Simulation summary

## FrPtF6 (space group R-3m), (0001) biaxial strain, ε∥ = +2%, ε⊥ = 0
HSE03 results
calculated energy band gap: 0.00 eV

## cubic tetranickel nitride, -0.8% biaxial strain parallel to (001)
PET-OMat-S (machine-learned potential) results
remark: without LO-TO splitting
highest phonon wavenumber at q = 0 (without LO–TO splitting): 588 cm⁻¹